Calculated properties

DFT-PBEsol run on Ba4Hf3O10 [I4/mmm], [001] axis strained uniaxially by -1% finished: electron effective mass m* = 0.49 m₀
DFT-PBEsol run on yttrium orthotantalate (YTaO4) [Cmc2_1], at the lattice parameters of BiTaO4 (remark: doubtful) finished: electron effective mass m* = 1.66 m₀
GAM run on C26H34N4 [P-1], at a pressure of 1 GPa finished: electron effective mass m* = 2.41 m₀
SCAN run on CsLuCdSe3 [Cmcm] (remark: doubtful) finished: electron effective mass m* = 0.25 m₀
DFT-PBEsol run on Mg3CdF8 [Cmmm] finished: electron effective mass m* = 0.56 m₀
DFT (r2SCAN) run on Cd2HgS2Te [I-4m2] finished: electron effective mass m* = 0.07 m₀
SCAN run on LiLuS2 [R-3m], -1.5% biaxial strain in the (0001) plane finished: electron effective mass m* = 0.43 m₀
LDA (VWN) run on Ac2SiBr2 [P-3m1] (remark: doubtful: the gap is so narrow that the bands may be inverted) finished: electron effective mass m* = 0.25 m₀
DFT (r2SCAN) run on Mg5CdS2Se4 [P1] finished: electron effective mass m* = 0.23 m₀
OFR2 run on Pb3SnHgS5 [R3m] (remark: doubtful) finished: electron effective mass m* = 0.20 m₀
DFT (r2SCAN) run on NiAs-type beryllium selenide, at a pressure of 2 GPa finished: electron effective mass m* = 0.38 m₀
DFT (LDA) run on Ca2CdO3 [P-3m1], at the lattice parameters of Ca2MgO3 finished: electron effective mass m* = 0.42 m₀
r2SCAN+D3(BJ) run on OsO2F4 [P6_1], under biaxial strain of +1.5% in the (0001) plane finished: electron effective mass m* = 4.04 m₀
r2SCAN+rVV10 run on CuFeBr2I2 [P1] finished: electron effective mass m* = 4.60 m₀
DFT-PBEsol run on tetragonal calcium titanium oxide [I4/mcm], -2.25% uniaxial deformation along [001], cell otherwise fixed (remark: doubtful) finished: electron effective mass m* = 0.71 m₀
GLLB-SC run on ordered W0.5Mo0.5S1.5Te0.5, two-dimensional (2D) nanosheet, biaxial in-plane strain ε = +1.6% finished: electron effective mass m* = 0.38 m₀
DFT (LDA) run on Tl3Bi3Te5Se [Cm] finished: electron effective mass m* = 0.10 m₀
HSE06+D3(BJ) run on GeI3F [Pnma], at a pressure of 4.5 GPa finished: electron effective mass m* = 0.53 m₀
DFT-PBEsol run on Y6IrO12 [R-3] (remark: doubtful) finished: electron effective mass m* = 1.88 m₀
LAK run on Ca3In2O6 [I4/mmm] finished: electron effective mass m* = 0.35 m₀
DFT-PBEsol run on beta-cristobalite silicon dioxide [I-42d], under biaxial strain of -2.4% in the (100) plane finished: electron effective mass m* = 0.53 m₀ [lab value: SiO2 (amorphous): electron mass = 0.5 m_e (film, tunnelling effective mass, thermally grown thin oxide, Fowler-Nordheim tunnelling)]
DFT (r2SCAN) run on HgPb4Se5 [R-3m] (remark: doubtful) finished: electron effective mass m* = 0.25 m₀
DFT (r2SCAN) run on Pb5ZnSe3Te3 [P3m1] finished: electron effective mass m* = 0.20 m₀
r2SCAN+D3(BJ) run on C10H7As3 [P-1] (remark: doubtful) finished: electron effective mass m* = 0.92 m₀